Simulation summary

Task: estimate the r²SCAN+U result for FePO4 (space group Cc).
Answer: EFM − E_min (minimum over collinear and non-collinear orders) 15 meV per magnetic atom

Task: estimate the PBE result for Zr2TiZn (space group Fm-3m).
Answer: max. atomic moment 1.17 μ_B, μ_0M_s 0.00 T, abs(P(EF)) 0.0 % and energy of the lowest non-ferromagnetic order relative to the ferromagnetic state -47 meV per magnetic atom

Q: What does HSE06 give for Si2NHCl6 (space group Cm)?
A: The calculated minimum direct band gap is 6.92 eV.

Task: estimate the r2SCAN result for TiBeP (space group Pnma).
Answer: formation energy -0.72 eV atom⁻¹

Q: What does r2SCAN give for Li2YbO2 (space group P-3m1)?
A: The bulk modulus K is 103 GPa.

Task: estimate the r²SCAN+D4 result for C2H2O4 (space group P2_1/c).
Answer: density 2.04 g/cc and E_hull (compound itself excluded from the hull) 100 meV atom⁻¹

Task: estimate the r²SCAN+rVV10 result for α-PrB3O6 (remark: 4f moments left out).
Answer: magnetic moment 0.00 μB per atom

Task: estimate the HSE06 result for zircon-type YAsO4.
Answer: calculated minimum direct band gap 6.11 eV

Task: estimate the r2SCAN result for KLi2CuSe2 (space group P4/nmm).
Answer: volume 20.2 Å3/atom

Q: What does r²SCAN+rVV10 give for CaGaSiH (space group P3m1)?
A: The magnetic moment is 0.00 μB per atom.

Q: What does r²SCAN+rVV10 give for RbLaTe4 (space group P4/nbm)?
A: The formation energy is -1.20 eV atom⁻¹.

Q: What does r2SCAN give for Ga8O11 (space group C2/m)?
A: The formation energy is -1.98 eV atom⁻¹.